Calculated properties

Compound	Space group	Case	Theory	Remark	Result
Pb2Na2S3	C2/m	-	hybrid DFT (HSE06)	-	bulk modulus K 25 GPa
ZnSr	Pnma	-	r²SCAN-L	doubtful: it includes the strain energy of another functional's geometry	ΔEf -0.22 eV/atom
In3Ga5Te4Se4	Pm	neutral Se-on-Te antisite (site 4 of 4), 32-atom cell, from the pure elements	r²SCAN+D3(BJ)	-	defect formation energy -0.45 eV
ScLiTe2	Pnnm	-	DFT-PBEsol	-	theoretical energy band gap 0.34 eV
ScW	P4/nmm	(101) surface, 11.8 Å film	SG4	doubtful: it includes the strain energy of another functional's geometry	surface energy 2.25 J m-2
Ga3Al4PAs6	Cm	neutral Ga vacancy (next to 4 As), 28-atom cell	hybrid DFT (HSE06)	-	theoretical largest energy gap near the Fermi level 1.508 eV; theoretical energy gap between occupied and unoccupied states 0.000 eV
TlLaI	P-3m1	2D sheet, 1 layer	HSE06+D3	-	theoretical energy band gap 0.67 eV
Ga3In4P6As	R3m	antimony-for-phosphorus substitution (Sb_P) (site 1 of 6), 1 in 18	DFT (r2SCAN)	-	substitution energy E_sub 0.34 eV